With PBE0-D3(BJ)//ωB97X-D3(BJ), we obtain for the gas-phase reaction HfCpCl3 + cyclo[OSiH2OSiH2OSiH2OSiH2] → Hf(OSiH2OSiH2OSiH2OSiH2Cl)CpCl2 (second reactant: a molecular model of a siloxane ring of four Si; surface modeled: silica) (remark: not checked against measurements; part of the path wasn't followed, so the barrier may be higher) a ΔH‡(298 K) from separated reactants on the singlet surface of 52.7 kJ/mol.
Calculations on the gas-phase ligand exchange WOCl4 + Al(N(CH3)2)3 → WO(N(CH3)2)Cl3 + Al(N(CH3)2)2Cl with ωB97M-V//ωB97X-D3(BJ) (remark: not checked against measurements) yield an enthalpy of the singlet transition state for step 2 of 2 relative to the separated reactants at 298 K of -111.0 kJ/mol.
Calculations on the gas-phase ligand exchange MoCl5 + BH3 → MoHCl4 + BH2Cl with ωB97M-V//ωB97X-D3(BJ) (remark: not checked against measurements) yield a transition-state enthalpy at 298 K (relative to the separated reactants, doublet path, step 2 of 2) of -54.3 kJ/mol.
With ωB97M-V//ωB97X-D3(BJ), we obtain for the gas-phase reaction HfCl4 + SiH3OSiOSiH3 → Hf(SiCl(OSiH3)2)Cl3 (second reactant: a molecular model of a twofold Si, which is a silylene; surface modeled: silica) (remark: not checked against measurements) an enthalpy of the singlet transition state for step 1 of 2 relative to the separated reactants at 298 K of -45.0 kJ/mol.
Calculations on the gas-phase addition WOCl4 + BCl3 → W(BCl2O)Cl5 with CCSD(T)//ωB97X-D3(BJ) (remark: not checked against measurements; its basis overbinds saddles with such heavy atoms, so the barrier is probably too low) yield an enthalpy of the singlet transition state for step 2 of 2 relative to the separated reactants at 298 K of 16.0 kJ/mol.
Calculations on the ligand-exchange pathway from WF<sub>6</sub> + BCl<sub>3</sub> to WClF<sub>5</sub> + BCl<sub>2</sub>F in the gas phase with PW6B95-D3(BJ)//ωB97X-D3(BJ) (remark: not checked against measurements) yield an enthalpy of the singlet transition state for step 1 of 2 relative to the separated reactants at 298 K of 77.3 kJ/mol.
Calculations on the ligand-exchange pathway from Rh(CH<sub>2</sub>CHCH<sub>2</sub>)<sub>3</sub> + Al(CH<sub>3</sub>)<sub>2</sub>Cl to Rh(CH<sub>2</sub>CHCH<sub>2</sub>)<sub>2</sub>Cl + Al(CH<sub>2</sub>CHCH<sub>2</sub>)(CH<sub>3</sub>)<sub>2</sub> in the gas phase with ωB97M-V//ωB97X-D3(BJ) (remark: not checked against measurements) yield an enthalpy of the singlet transition state for step 1 of 2 relative to the separated reactants at 298 K of 14.6 kJ/mol.
Calculations on the gas-phase ligand exchange Ta(CH3)3Cl2 + AlH3 → TaH(CH3)2Cl2 + AlH2(CH3) with ωB97M-V//ωB97X-D3(BJ) (remark: not checked against measurements; one step's saddle wasn't found in DFT) yield an enthalpy of the singlet transition state for step 2 of 2 relative to the separated reactants at 298 K of -46.6 kJ/mol.
With r²SCAN-D4//ωB97X-D3(BJ), we obtain for the gas-phase reaction Rh(CH<sub>2</sub>CHCH<sub>2</sub>)<sub>3</sub> + SiH<sub>3</sub>N(CH<sub>3</sub>)<sub>2</sub> → Rh(CH<sub>2</sub>CHCH<sub>2</sub>)<sub>2</sub>(N(CH<sub>3</sub>)<sub>2</sub>) + SiH<sub>3</sub>CH<sub>2</sub>CHCH<sub>2</sub> (remark: not checked against measurements) an enthalpy of the singlet transition state for step 1 of 2 relative to the separated reactants at 298 K of 115.5 kJ/mol.
Calculations on the gas-phase ligand exchange BCl3 + Al(N(CH3)2)3 → BCl2N(CH3)2 + Al(N(CH3)2)2Cl with PBE0-D3(BJ)//ωB97X-D3(BJ) (remark: not checked against measurements) yield an enthalpy of the singlet transition state for step 2 of 2 relative to the separated reactants at 298 K of -173.4 kJ/mol.
Calculations on the gas-phase silylation RhCp(CO)2 + SiH4 → Rh(SiH3)(CO)2 + CpH with PW6B95-D3(BJ)//ωB97X-D3(BJ) (remark: not checked against measurements; a lower saddle may exist) yield an enthalpy of the singlet transition state for step 1 of 2 relative to the separated reactants at 298 K of 132.4 kJ/mol.
Calculations on the gas-phase proton-transfer reaction NbBr<sub>5</sub> + N<sub>2</sub>H<sub>4</sub> → Nb(NH<sub>2</sub>NH)Br<sub>4</sub> + HBr with ωB97M-V//ωB97X-D3(BJ) (remark: this method missed its lab check on activation energies) yield an enthalpy of the singlet transition state for step 2 of 2 relative to the separated reactants at 298 K of -48.3 kJ/mol.
Calculations on the silylation channel of the gas-phase PtCl2(CO)2 + SiH4 reaction leading to Pt(SiH3)Cl(CO)2 + HCl with CCSD(T)//ωB97X-D3(BJ) (remark: not checked against measurements; its basis overbinds saddles with such heavy atoms, so the barrier is probably too low) yield an enthalpy of the singlet transition state for step 2 of 2 relative to the separated reactants at 298 K of 87.9 kJ/mol.
With ωB97M-V//ωB97X-D3(BJ), we obtain for the oxidative addition Ru(CO)<sub>3</sub>(g) + H<sub>2</sub>(g) → RuH<sub>2</sub>(CO)<sub>3</sub>(g) (remark: this method missed its lab check on activation energies) an enthalpy of the singlet transition state for step 2 of 2 relative to the separated reactants at 298 K of -73.0 kJ/mol.
Calculations on the gas-phase ligand exchange Cu(acac)2 + AlH(CH3)2 → CuH(acac) + Al(acac)(CH3)2 (acac: acetylacetonate) with r²SCAN-D4//ωB97X-D3(BJ) (remark: not checked against measurements) yield a transition-state enthalpy at 298 K (relative to the separated reactants, doublet path, step 1 of 2) of -107.1 kJ/mol.
With ωB97M-V//ωB97X-D3(BJ), we obtain for the gas-phase ligand exchange IrF6 + SiH2Cl2 → IrClF5 + SiH2ClF (remark: not checked against measurements; DFT didn't confirm the whole path; strong spin-orbit coupling is left out) a transition-state enthalpy at 298 K (relative to the separated reactants, quartet path, step 2 of 2) of 56.5 kJ/mol.